{"compound": "defect spinel Zn2Ti3O8", "method": "r²SCAN", "heat of formation [eV atom⁻¹]": -2.82}
{"compound": "GdBi7In8S24", "space_group": "Cm", "system": "(20-1)-oriented surface", "method": "r2SCAN+rVV10", "surface energy [J/m²]": 0.37}
{"compound": "TlNdSe2", "space_group": "R-3m", "method": "r2SCANh", "remark": "4f levels left out", "theoretical electronic band gap [eV]": 1.94}
{"compound": "Co4GaGe3", "space_group": "R3", "method": "r²SCAN", "atomic volume [A^3/atom]": 12.2}
{"compound": "SrLaPrCo2ThO8", "space_group": "P4mm", "method": "HSE", "remark": "4f levels left out", "theoretical minimum direct band gap [eV]": 3.18}
{"compound": "Rb2Si2O5", "space_group": "Ibam", "method": "HSE", "theoretical minimum direct band gap [eV]": 5.95}
{"compound": "BiTa3Nb15Sb10Te31", "space_group": "P3m1", "method": "r2SCAN+rVV10", "calculated density [g/cc]": 8.44, "E_compound − E_competing phases [meV per atom]": 17, "cohesive energy [eV atom⁻¹]": 4.37, "density of states at the Fermi level [per eV per atom]": 0.12}
{"compound": "AgSbSiO5", "space_group": "Pnna", "system": "(210)-oriented surface", "method": "r²SCAN", "remark": "may be polar", "surface energy [J/m²]": 1.14}